{"formula": "Pt₂PdAl", "sg": "P4/mbm, #127", "case": "Hg_Al defect, 1 in 8", "xc": "MS-PBEl", "density of states N(E) averaged over approximately EF ± 0.4 eV [states/eV per atom]": 0.598}
{"formula": "La₃In₃Ga", "sg": "P-1, #2", "case": "In_Ga⁰ defect, 28-atom cell", "xc": "WC", "density of states N(E) averaged over approximately EF ± 0.4 eV [states/eV per atom]": 0.928}
{"formula": "L21 TiCu₂Al", "case": "Sb_Al defect, 1 in 8", "xc": "DFT (PBEsol)", "density of states N(E) averaged over approximately EF ± 0.4 eV [states/eV per atom]": 0.508}
{"formula": "Cr₂FeRhN", "sg": "P4/mmm, #123", "case": "V_Fe⁰ defect, 30-atom cell", "xc": "r2SCAN meta-GGA", "density of states N(E) averaged over approximately EF ± 0.4 eV [states/eV per atom]": 0.895, "spin polarisation in the vicinity of the Fermi level [%]": 7.45, "total magnetic moment per cell [μ_B]": 43.97, "largest single-site spin moment (m_max) [μ_B]": 3.052}
{"formula": "HfZr₃VN₅", "sg": "I4mm, #107", "case": "Vac_N⁰ defect (next to 4 V and 2 Zr), 50-atom cell", "xc": "r²SCAN+rVV10", "remark": "not the ground state", "density of states N(E) averaged over approximately EF ± 0.4 eV [states/eV per atom]": 0.317, "spin polarisation in the vicinity of the Fermi level [%]": 1.43, "total magnetic moment per cell [μ_B]": 9.58, "largest single-site spin moment (m_max) [μ_B]": 1.965}
{"formula": "BaAlP₂O₈", "sg": "P-3m1, #164", "xc": "r2SCAN meta-GGA", "density of states N(E) averaged over approximately EF ± 0.4 eV [states/eV per atom]": 0.499}
{"formula": "Ni5Cu7", "sg": "Pmm2", "case": "neutral Ni vacancy (site 4 of 5), 48-atom cell", "xc": "r2SCAN meta-GGA", "density of states N(E) averaged over approximately EF ± 0.4 eV [states/eV per atom]": 0.785, "spin polarisation in the vicinity of the Fermi level [%]": -46.71, "total magnetic moment per cell [μ_B]": 8.556, "largest single-site spin moment (m_max) [μ_B]": 0.665}
{"formula": "Hf5Co2Pt", "sg": "Fmmm", "case": "Au substituting for Pt, 1 in 4", "xc": "HSE12s", "density of states N(E) averaged over approximately EF ± 0.4 eV [states/eV per atom]": 0.811}
{"formula": "Pd₁₂CuSn₃", "sg": "P4/mmm, #123", "case": "V_Pd⁰ defect (site 3 of 5), 32-atom cell", "xc": "HSEsol", "density of states N(E) averaged over approximately EF ± 0.4 eV [states/eV per atom]": 0.454}
{"formula": "RuAgO₄", "sg": "C2/c, #15", "xc": "DFT (PBEsol)", "density of states N(E) averaged over approximately EF ± 0.4 eV [states/eV per atom]": 0.498}
{"formula": "Ni6MnFe5", "sg": "Cm", "xc": "DFT (PBEsol)", "density of states N(E) averaged over approximately EF ± 0.4 eV [states/eV per atom]": 1.164, "spin polarisation in the vicinity of the Fermi level [%]": -20.08, "largest single-site spin moment (m_max) [μ_B]": 2.718, "mixing enthalpy with respect to P2/m NiFe and P2/m NiMn [meV/atom]": 20.18}
{"formula": "LaV₂Si₂C", "sg": "P4/mmm, #123", "case": "Ge_Si defect, 1 in 8", "xc": "DFT-LDA", "density of states N(E) averaged over approximately EF ± 0.4 eV [states/eV per atom]": 0.657}
{"formula": "ZrV2", "sg": "P63/mmc", "xc": "r2SCAN meta-GGA", "density of states N(E) averaged over approximately EF ± 0.4 eV [states/eV per atom]": 1.644}
{"formula": "Ti5Pt4Pd", "sg": "P4/mmm", "case": "neutral Pd-on-Pt antisite (site 1 of 2), 40-atom cell", "xc": "r2SCAN meta-GGA", "density of states N(E) averaged over approximately EF ± 0.4 eV [states/eV per atom]": 0.993}
{"formula": "Sr2YAg2", "sg": "P4/mbm", "xc": "r2SCAN meta-GGA", "density of states N(E) averaged over approximately EF ± 0.4 eV [states/eV per atom]": 0.836}
{"formula": "TaSi₇C₈", "sg": "Cm, #8", "case": "V_Si⁰ defect (site 6 of 7), 32-atom cell", "xc": "r²SCAN+SOC", "density of states N(E) averaged over approximately EF ± 0.4 eV [states/eV per atom]": 0.150}
{"formula": "CuZrP₂", "sg": "P4/nmm, #129", "xc": "HSE06 hybrid DFT", "density of states N(E) averaged over approximately EF ± 0.4 eV [states/eV per atom]": 0.233}
{"formula": "Y₂₅Sb₅Se₁₈Cl₂", "sg": "P1, #1", "case": "far pair", "xc": "DFT (PBEsol)", "density of states N(E) averaged over approximately EF ± 0.4 eV [states/eV per atom]": 0.485}
{"formula": "BaMg₂AgZn", "sg": "I4mm, #107", "xc": "r²SCAN-L", "density of states N(E) averaged over approximately EF ± 0.4 eV [states/eV per atom]": 0.667}
{"formula": "MgYAu4Al2", "sg": "R-3m", "case": "neutral Al vacancy, 32-atom cell", "xc": "AM05", "density of states N(E) averaged over approximately EF ± 0.4 eV [states/eV per atom]": 0.372}
{"formula": "AuAg14Zn", "sg": "Amm2", "xc": "r²SCAN+D3(BJ)-ATM", "density of states N(E) averaged over approximately EF ± 0.4 eV [states/eV per atom]": 0.240}
{"formula": "Ta₂RhAl₃", "sg": "P6₃/mmc, #194", "case": "Hf_Ta defect, 1 in 12", "xc": "DFT (PBEsol)", "density of states N(E) averaged over approximately EF ± 0.4 eV [states/eV per atom]": 0.620}
{"formula": "MgAg₂Ga₅", "sg": "Pbam, #55", "xc": "DFT-LDA", "density of states N(E) averaged over approximately EF ± 0.4 eV [states/eV per atom]": 0.331}
{"formula": "Ta₂Mn₃Ge", "sg": "R-3m, #166", "xc": "DFT-LDA", "density of states N(E) averaged over approximately EF ± 0.4 eV [states/eV per atom]": 1.068, "spin polarisation in the vicinity of the Fermi level [%]": 40.51, "largest single-site spin moment (m_max) [μ_B]": 1.066}